According to DFT-r2SCAN, RbK(N3)2 [#97] has a distance to the convex hull of 5 meV/atom, a cohesive energy of the solid of 3.97 eV per atom and a density of 2.47 g/cc.

According to r2SCAN+rVV10, PdBr2 [#15] has a distance to the convex hull of 21 meV/atom, a cohesive energy of the solid of 2.85 eV per atom and a density of 5.50 g/cc. When PdBr2 (P21/c) is measured, the cohesive energy is 2.47 eV per atom (heats of formation). When PdBr2 (monoclinic, P21/c) is measured, the density is 5.173 g/cm³ (289 K).

At the DFT-r2SCAN level, B2 TiPt shows a R at λ = 450 nm of 33 %, a R at λ = 550 nm of 29 %, a R at λ = 633 nm of 48 % and a R at λ = 650 nm of 56 %.

At the r2SCAN shifted to the HSE06 gap level, Ga4Al2O9 [#165] shows a static index of refraction (electronic only) of 1.85, an ε_inf of 3.41, a n(589 nm) of 1.87, an optical anisotropy Δn in the long-wavelength limit of 0.024, a Δn at 589 nm of 0.025 and an Abbe's number of 61.

At the DFT-r2SCAN level, Ti2NbBi [#123] shows a 3d-projected electron count per Ti site in the occupied bands of 2.9, a titanium 3d band centre (filled states only, Fermi level at zero) of -1.47 eV, a 4d-projected electron count per Nb site in the occupied bands of 4.5, a niobium 4d band centre (filled states only, Fermi level at zero) of -1.60 eV, a 6s-projected electron count per Bi site in the occupied bands of 1.5 and a bismuth 6s band centre (filled states only, Fermi level at zero) of -12.22 eV.

At the r2SCAN+rVV10 level, TlZnSbSe3 [#11] shows an average Bader charge of Tl of 0.59 e, an average Bader charge of Zn of 0.77 e, an average Bader charge of Sb of 1.04 e and an average Bader charge of Se of -0.80 e.

At the DFT-r2SCAN level, V2S3 [#2] shows a DOS(E_F) of 0.21 per eV per atom.

According to r2SCAN+rVV10, MgHgZn2Se4 [I-42m] has a single-crystal elastic constant C11 of 73.5 GPa, a single-crystal elastic constant C12 of 50.4 GPa, a single-crystal elastic constant C13 of 51.1 GPa, a single-crystal elastic constant C33 of 80.2 GPa, a single-crystal elastic constant C44 of 28.0 GPa and a single-crystal elastic constant C66 of 30.7 GPa.